First-principles data

1. PdPtNi₂ in P4/mmm, no. 123, on the lattice of FePtNi2: DFT (PBEsol) net magnetic moment μ 0.5 Bohr magnetons per atom
2. Ge₃Si₂C in P3m1, no. 156: SG4 mean density of states in a window of roughly ±0.2 eV centred on EF 0.110 states/eV per atom, modulus of rigidity (Hill average) 55.77 GPa, Young's modulus (Voigt–Reuss–Hill average) 139.9 GPa, C11 162.8 GPa, C12 60.02 GPa, C13 47.93 GPa
3. Ag₂ZnSnTe₄ in I4̄, no. 82, +1.5% biaxial strain in the (001) plane: GW (G₀W₀@HSE06) calculated lowest direct bandgap 0.944 eV
4. Ti2InAl in P4/mmm: DFT (r2SCAN) formation energy from the elements -0.4 eV per atom
5. CsLiTeO₄ in F4̄3m, no. 216: r²SCANh calculated lowest direct bandgap 4.593 eV
6. ordered K₀.₇₅Rb₀.₂₅I in Cmmm, no. 65: DFT (PBEsol) cell volume per atom 44 Å3/atom
7. VCrNbC₃ in C2, no. 5: hybrid DFT (HSE06) net magnetic moment μ 0.4 Bohr magnetons per atom
8. HfAl₂ in Cmmm, no. 65: SevenNet-l3i5 (machine-learned potential) bulk modulus B0 115 GPa
9. ordered Ca₀.₂₅Ba₀.₇₅ in Fm3̄m, no. 225: DFT-LDA cell volume per atom 50 Å3/atom
10. MgAg2PbSe4 in I-42m: MACE-MPA-0 (machine-learned potential) modulus of rigidity (Hill average) 8.07 GPa, Young's modulus (Voigt–Reuss–Hill average) 22.74 GPa, C11 47.21 GPa, C12 38.85 GPa, C13 38.50 GPa, C33 49.82 GPa
11. InGa₂AsSb₂ in P3m1, no. 156: DFT (r2SCAN) formation energy from the elements -0.2 eV per atom
12. Ca₂AlBiO₆ in R3, no. 146: DFT (PBEsol) formation energy from the elements -2.4 eV per atom
13. Eu₂Cu₂In in Immm, no. 71: hybrid DFT (HSE06) formation energy from the elements -0.3 eV per atom
14. MgGa2Ge in P4/mmm: WC mean density of states in a window of roughly ±0.2 eV centred on EF 0.418 states/eV per atom
15. B₂S₃ in Cmc2₁, no. 36, +0.5% uniaxial strain along [100]: DFT (r2SCAN) longest B–neighbour distance in the first coordination sphere 1.985 Å, mean lateral strain ε_lat -0.073 %
16. A-type Gd₂O₃: mBEEF (remark: doubtful: it includes the strain energy of another functional's geometry) formation energy from the elements -3.7 eV per atom; vs experiment: Gd2O3 (Ia-3): formation enthalpy -1817.1 kJ/mol, or -3.7666 eV/atom (298 K)
17. Ca₂BiNbO₆ in C2/m, no. 12: hybrid DFT (HSE06) mass per unit volume 5.725 g cm⁻³, mean distance to the closest neighbouring atom 2.087 Å, length of lattice vector a 9.885 Å, lattice parameter b 5.850 Å, lattice constant c 5.754 Å, conventional unit cell angle β 123.6 °
18. ordered Mg₀.₅Hg₀.₅SnP₂ in I4̄, no. 82: DFT (PBEsol) formation energy from the elements -0.1 eV per atom
19. LiCu₂BiS₄ in I4̄2m, no. 121, +1.5% biaxial strain in the (001) plane: r²SCAN+SOC cell volume per atom 21 Å3/atom
20. ScSbSe₃ in P2₁/m, no. 11: DFT (r2SCAN) (remark: doubtful) directionally averaged long-wavelength refractive index 3.113
21. LaPt₄Pd in F4̄3m, no. 216: HISS (remark: without LO-TO splitting) ω_max(Γ) 238 cm^-1
22. La₆MoO₁₂ in R3̄, no. 148, -0.75% biaxial strain in the (10-10) plane: DFT (PBEsol) (remark: without LO-TO splitting) ω_max(Γ) 718 cm^-1
23. Ga₄In₂PSb₅ in P3m1, no. 156, +2.4% biaxial strain in the (11-20) plane, other dimensions held: DFT (PBEsol) strain energy Es 12.16 meV/atom, mean in-plane stress (negative in compression) 2.644 GPa
24. CSi7 in R3: DFT (r2SCAN) cell volume per atom 16 Å3/atom
25. Hf2CAs in R3m: DFT (r2SCAN) mean density of states in a window of roughly ±0.2 eV centred on EF 0.484 states/eV per atom, Fermi-surface average of vF 4.391 10⁵ m/s, direction-averaged Drude plasma frequency 4.113 eV, unscreened plasma energy in the basal plane 4.532 eV, bare c-axis plasma frequency ωp,c 3.112 eV, product of resistivity and electron mean free path, averaged over directions 14.15 10⁻¹⁶ Ω m²
26. Li2InRhO4 in P2/m: DD-r²SCANH calculated VBM–CBM gap 3.9 eV
27. AlVO₄ in P2/c, no. 13: DFT (PBEsol) wavenumber of the lowest-lying optical phonon at the Brillouin zone centre (negative if imaginary) 128.9 cm^-1, average high-frequency dielectric constant 6.958, directionally averaged long-wavelength refractive index 2.638
28. Mg₂InRu₃Ir₃Sn₃ in Imm2, no. 44: hybrid DFT (HSE06) cell volume per atom 16 Å3/atom
29. Ti₂Cr in Cmcm, no. 63, -0.5% biaxial strain in the (001) plane: SevenNet-l3i5 (machine-learned potential) strain energy Es 0.392 meV/atom, mean in-plane stress (negative in compression) -0.862 GPa
30. Rb₂PdH₆ in Fm3̄m, no. 225: PET-OMAD-S (machine-learned potential) bulk modulus B0 14 GPa
31. CaS₃ in Aea2, no. 41, on the lattice of SrS3: DFT (r2SCAN) calculated VBM–CBM gap 1.3 eV
32. Na₂MgI₄ in I4/mmm, no. 139: TASK calculated VBM–CBM gap 4.1 eV